Computed values

Compound	Symmetry	System	Functional	Remark	Result	lab value
cubic CaSn3	Pm-3m, #221	-	r2SCAN+rVV10	-	net magnetic moment μ 0.00 μB per atom	-
kesterite Ag2ZnSnTe4(100) slab	-	-	the study of adsorption in HSE06+D4 (starting from r2SCAN+rVV10's structures)	-	CO adsorption energy (HSE06+D4) -0.48 eV	-
triclinic Ca8La8Co7MnNb8O48	P1, #1	-	r2SCAN+U	-	cell volume per atom 12.5 Å^3/atom	-
Ag3TeS	P21/c	-	r2SCAN+rVV10	-	ρ 7.57 g/cm3; decomposition energy (negative if stable) 87 meV/atom; atomization energy per atom 3.02 eV per atom; DOS at the Fermi level 0.55 per eV per atom	-
tetragonal Pr24Mg7Bi	P4/mmm, #123	-	r²SCAN	4f moments left out; the magnetic order is undecided	net magnetic moment μ 0.00 μB per atom	-
tetragonal Sr4Ca11CuO16	I4/mmm, #139	-	r2SCAN0	-	cell volume per atom 14.3 Å^3/atom	-
zinc-blende AlAs	F-43m	no spin	r2SCAN+rVV10	-	ρ 3.72 g/cm3; atomization energy per atom 4.01 eV per atom	AlAs (F-43m): density = 3.79 g/cm³ (298 K), cohesive energy = 3.78 eV per atom
hexagonal magnesium boron nitride	-	-	PBE0	-	net magnetic moment μ 0.00 μB per atom	-
monoclinic Pr3Si2S8Br	C2/c, #15	-	r²SCAN	-	ρ 4.03 g/cm3; decomposition energy (negative if stable) -19 meV/atom	density = 4.168 g/cm³ (single crystal, X-ray density)
orthorhombic LaCu(101) slab	Pnma, #62	-	r²SCAN	-	ΔE_ads of undissociated NH3 at the r²SCAN level -0.72 eV	-
orthorhombic Sc4AgS2	Cmcm, #63	-	HSE	-	computed bandgap energy 0.00 eV	-
Zr2SiAs3	P-4m2	(001) surface	r²SCAN	on (001), next to As	energy barrier for dissociating gaseous H2 on the surface (r²SCAN) 1.027 eV; r2SCAN energy of H2 fragments coadsorbed on neighboring sites -0.43 eV; energy of the H2 dissociation transition state with the r2SCAN functional 1.03 eV	-